compound & symmetry & case & theory & remark & result \\
\hline
SnSiC2 & P3m1 & -1.5% biaxial strain in the (0001) plane & PBEsol & - & strain energy 7.735 meV/atom; average in-plane normal stress (+ tensile, − compressive) -6.507 GPa \\
silicon carbide (SiC) & No. 38 & +3% biaxial strain in the (001) plane, other dimensions held & non-SCC DFTB (tight binding) & - & strain energy 26.41 meV/atom; average in-plane normal stress (+ tensile, − compressive) 11.02 GPa \\
FePtNi2 & P-6m2 & -1.2% uniaxial strain along [1-100] & EAM (force field) & - & strain energy 0.591 meV/atom; uniaxial stress (+ tensile, − compressive) -1.283 GPa \\
AlTaSe2Te2 & - & 2D slab, +3% uniaxial strain along a shortest lattice vector, other dimensions held & PBEsol & doubtful & strain energy 3.615 meV/atom \\
Co2Ni2Al3 & R-3m & +1.2% biaxial strain in the (0001) plane & MEAM (force field) & - & strain energy 1.727 meV/atom; average in-plane normal stress (+ tensile, − compressive) 1.725 GPa \\
Pt3ZnO6 & No. 65 & +1.5% uniaxial strain along [100] & PET-OMat-S (machine-learned potential) & - & strain energy 1.967 meV/atom; uniaxial stress (+ tensile, − compressive) 3.568 GPa \\
K5CuSe3 & No. 189 & +1.5% biaxial strain in the (0001) plane, other dimensions held & PET-OMat-S (machine-learned potential) & - & strain energy 2.287 meV/atom; average in-plane normal stress (+ tensile, − compressive) 0.642 GPa \\
bismuth oxyselenide (Bi2O2Se) & No. 139 & -3% uniaxial strain along [001] & PBEsol & - & strain energy 6.046 meV/atom; uniaxial stress (+ tensile, − compressive) -3.407 GPa \\
Li3AgCl3Br & No. 107 & -2% uniaxial strain along [110] & PBE & - & strain energy 1.027 meV/atom; uniaxial stress (+ tensile, − compressive) -0.828 GPa \\
Ti5Al2C3 MAX phase & - & +2% uniaxial strain along [1-100], other dimensions held & CHGNet 0.3.0 (machine-learned potential) & - & strain energy 3.127 meV/atom; uniaxial stress (+ tensile, − compressive) 3.811 GPa \\
Zr4V4W3Re & C2/m & +1% uniaxial strain along [100] & PBE & - & strain energy 0.716 meV/atom; uniaxial stress (+ tensile, − compressive) 1.410 GPa \\
wurtzite beryllium oxide & No. 186 & +2% uniaxial strain along [11-20] & PBEsol & - & strain energy 3.083 meV/atom; uniaxial stress (+ tensile, − compressive) 7.371 GPa \\
LaOBiS2 & - & 2D slab, +0.8% biaxial strain in its plane & PBE & - & strain energy 1.192 meV/atom; average in-plane stress (tensile positive) 1.678 N/m \\
ordered WGe0.5Si1.5 & No. 38 & -2% uniaxial strain along [100] & MACE-MPA-0 (machine-learned potential) & - & strain energy 9.287 meV/atom; uniaxial stress (+ tensile, − compressive) -10.79 GPa \\
GaP & R-3m & +1.5% biaxial strain in the (0001) plane, other dimensions held & LDA & - & strain energy 5.638 meV/atom; average in-plane normal stress (+ tensile, − compressive) 2.928 GPa \\
silica (SiO2) & No. 33 & -2.25% uniaxial strain along [001], other dimensions held & Tersoff (force field) & - & strain energy 2.870 meV/atom; uniaxial stress (+ tensile, − compressive) -2.610 GPa \\